Simulation summary

Within RPBE, He interstitial migration in Nb (path: the lowest for long-range travel) (remark: an unconfirmed saddle; the same calculation in PBEsol missed its lab check) is found to have a minimum eigenvalue of ΔP_ij = P_ij(saddle) − ⟨P_ij(ground state)⟩, averaged over orientations, P being the elastic dipole tensor (positive for expansion) of 0.2 eV, an intermediate principal component of the activation elastic dipole, saddle point minus orientation-averaged ground state (positive if it expands the crystal) of 0.3 eV and a max. principal value of the migration dipole tensor, transition state minus orientational average of the ground state (> 0 for expansion) of 0.7 eV.

Within ωB97M-V/SMD//B3LYP-D4 with no outer waters, the aqueous conversion of [Mn(C6H5O7)(H2O)3] (octahedral, quintet, ligand bound by 1 alcohol O and 2 carboxyl O, protonated at carboxyl O) to [Mn(C6H6O7)(OH)(H2O)2] (octahedral, quintet, ligand bound by 1 alcohol OH and 2 carboxyl O, protonated at carboxyl O and coordinated alcohol O) (balanced by liquid water; ligand, in any protonation state: citrate) (remark: not checked against measurements) is found to have a ΔG⦵ at 25 °C of -1.4 kJ/mol.

Within DFT-r2SCAN, an In atom (bonded to 5 O; 3.50 Å from the defect) at an O vacancy (charge +2; the missing O was bonded to 2 In and 1 Ga; nearest metals Ga at 2.1 Å, In at 2.4 Å, In at 2.4 Å, Zn at 2.9 Å and In at 3.5 Å) in amorphous In-Ga-Zn-O (In:Ga:Zn = 10:1:1) (remark: such values missed their lab check, which had only other elements; a learned potential made the glass; the sign means little, as η is near 1) is found to have a ¹¹⁵In nuclear quadrupole coupling constant (C_Q) of -160 MHz and an EFG tensor asymmetry of 0.94.

Within transition-state theory on r²SCAN+rVV10, a single cobalt adatom on Cu(111) whose surface layer is a quarter Zn (remark: not checked against measurements; the added element's arrangement is assumed) is found to have a single-path hopping rate in the most favorable direction at 25 °C of 3.4e+08 s⁻¹, a single-path hopping rate in the most favorable direction at 100 °C of 2e+09 s⁻¹, a single-path hopping rate in the most favorable direction at 250 °C of 1.5e+10 s⁻¹ and a single-path hopping rate in the most favorable direction at 400 °C of 4.5e+10 s⁻¹.

Within DFT-HSE06, the Al(Si)–Al(Si) center in β-SiC (lowest-energy structure taken separately for each charge) (remark: not checked against measurements) is found to have a ΔE_f (q = 0) at a hydrostatic volume change ΔV/V_0 = -1.5% of 159 meV, a ΔE_f (q = 0) at a hydrostatic volume change ΔV/V_0 = +1.5% of -158 meV, an E_f(ε) − E_f(0) for charge state q = 0, biaxial strain ε = -2% in the (001) plane, most favorable orientation of 63 meV, an E_f(ε) − E_f(0) for charge state q = 0, biaxial strain ε = +2% in the (001) plane, most favorable orientation of -424 meV, a formation energy at -1% strain under [110] uniaxial stress relative to the unstrained crystal, charge state 0, energetically most favourable orientation of -55 meV and a formation energy at +1% strain under [110] uniaxial stress relative to the unstrained crystal, charge state 0, energetically most favourable orientation of -117 meV.

The Bi(Si)–V(Si) center in Si (charge 0, spin 1/2, about Cs symmetry, nucleus: Si with 4 Si at 2.36 Å, 3.83 Å from the atom with the most spin, mean of 2 alike) was studied in DFT-HSE06 (remark: the ground state is unsure; may be spin-contaminated; the isotropic part lacks core polarization), where its isotropic part of the ²⁹Si hyperfine tensor equals -24.0 MHz and its axial spin-dipolar term b of the ²⁹Si A-tensor (A∥ = a_iso + 2b) equals -4.42 MHz.

the homogeneous gas reaction B(CH3)3 + Cl → B(CH2)(CH3)2 + HCl (abstraction by Cl) was studied in ωB97X-D3(BJ), where its change in entropy from reactants to products at 298 K and 1 bar equals 29.6 J/(mol K) and its zero-point energy correction to the reaction enthalpy equals -14.3 kJ/mol.

Within DFT-HSE06, Ir(Mg) in orthorhombic ordered Mg0.5Zn0.5O in Pmc21, No. 26 (ordered alloy) is found to have a nearest-neighbor Ir-O distance (charge state 0) of 2.06 Å, a magnitude of the Ir displacement from its lattice site for defect charge 0 of 0.26 Å, a nearest-neighbor Ir-O distance (charge state -1) of 2.00 Å and a magnitude of the Ir displacement from its lattice site for defect charge -1 of 0.64 Å.

The etch step (*O)3Si(NH2) + HCl(g) → (*O)2SiCl(NH2) + *OH (HCl breaking the Si-O back bond) on α-cristobalite SiO2(101) with 4.9 NH2 per nm² (1.63 nm² cell) was studied in HSE06-D3(BJ)//r²SCAN+rVV10 (remark: r2SCAN+rVV10 missed its lab check on barriers; a higher saddle may lie on the way; a proton is already shared or passed in the adsorbed state; the surface is metastable, as it has a lower form), where its E(TS) − E(adsorbed reactants) equals 1.88 eV.

Within LC-ωPBE-D3(BJ)/SMD//B3LYP-D4, Si–O scission (cluster: Si(CH3)2(OH)-OSiH3, model for: low-k OSG, etchant: aq. H2F3⁻) (1 M etchant, 3 more waters treated explicitly, associative channel) (remark: this method missed its lab check) is found to have a Gibbs energy change ΔG for forming the prereaction complex from the separated reactants at 25 °C of 24.1 kJ/mol, a G(TS1) − G(separated reactants) for Si–F formation at 25 °C of 79.6 kJ/mol, a free energy ΔG of the reaction intermediate referenced to infinitely separated reactants (adduct, 25 °C) of 70.5 kJ/mol, a Gibbs energy of the Si–O cleavage/H-transfer transition state TS2 at 25 °C relative to the reactants at infinite separation of 68.6 kJ/mol and a Gibbs energy ΔG of the post-reactive complex relative to the reactants at infinite separation (25 °C) of 22.3 kJ/mol.

a short-circuited TiN(111)/AlN(0001)/TiN(111) capacitor with a wurtzite film and Ti-terminated electrodes (8 cation planes thick, rock-salt TiN strained to fit the film, abrupt single-domain model, with 1/3 N added for each outermost cation at its top interface, polarized toward the top interface, planes counted from the interface that the polarization points away from) was studied in r²SCAN+rVV10 (remark: not checked against measurements), where its out-of-plane component of the cation–anion relative polar displacement for cation layer 1 equals 0.59 Å, its out-of-plane component of the cation–anion relative polar displacement for cation layer 2 equals 0.60 Å, its out-of-plane component of the cation–anion relative polar displacement for cation layer 3 equals 0.60 Å, its out-of-plane component of the cation–anion relative polar displacement for cation layer 4 equals 0.60 Å, its out-of-plane component of the cation–anion relative polar displacement for cation layer 5 equals 0.60 Å and its out-of-plane component of the cation–anion relative polar displacement for cation layer 6 equals 0.60 Å.

Within G0W0@ωB97X-D3(BJ)//ωB97X-D3(BJ), gaseous Ru(allyl)(cod) (name: (allyl)(1,5-cyclooctadiene)ruthenium) (remark: not checked against measurements) is found to have an ionisation energy of occupied level 19, counted from the highest, degenerate levels grouped of 15.2 eV, an ionisation energy of occupied level 20, counted from the highest, degenerate levels grouped of 15.8 eV, an ionisation energy of occupied level 21, counted from the highest, degenerate levels grouped of 16.4 eV, an ionisation energy of occupied level 22, counted from the highest, degenerate levels grouped of 17.1 eV, an ionisation energy of occupied level 23, counted from the highest, degenerate levels grouped of 18.0 eV and an ionisation energy of occupied level 24, counted from the highest, degenerate levels grouped of 19.3 eV.